DFT results

compound; space group; system; theory; remark; result
NiAgCu4Al2; R3m; (11-20) surface plane, 10.3 Å thick layer; DFT-HSE06; doubtful; density of states within about 0.2 eV of the Fermi level 0.280 states/eV per atom
La3Ni3Ge2; Cmcm; -; MACE-MPA-0 (machine-learned potential); -; energy of formation -0.58 eV/atom
paramontroseite vanadium dioxide; -; La incorporated on the vanadium sublattice, 1 of 8 replaced; DFT-r2SCAN; -; "mean distance from the doped site to its 6 nearest neighbours 2.425 Å; change in volume per atom 15.77 %"
La3ScNi8; Cm; neutral La vacancy (next to 4 La and 12 Ni), 36-atom simulation cell, with respect to the elemental phases; DFT-r2SCAN; -; defect formation energy -0.28 eV
Pt2NiCu9; Cmmm; neutral B in an interstitial position, 24-atom simulation cell, with respect to the elemental phases; PET-OMat-S (machine-learned potential); -; defect formation energy 0.37 eV
Fr5AuBr4; I4/mmm; (100) surface plane, 5.2 Å thick layer; DFT-PBEsol; -; ionization energy 4.66 eV
K3Ta2FeO9; P-3m1; neutral Fe-on-Ta antisite defect, 30-atom supercell; DFT-PBEsol; doubtful: the moment doesn't fit the electron count, so bands are partly filled on this k-mesh; "density of states within about 0.4 eV of the Fermi level 0.301 states/eV per atom; spin polarisation near the Fermi level -38.48 %; net spin moment of the cell 9.106 μB; largest spin moment on one atom 2.034 μB"
MgPt2Ni; I4/mmm; -; DFT-PBEsol; without LO-TO splitting; top optical phonon 335 cm-1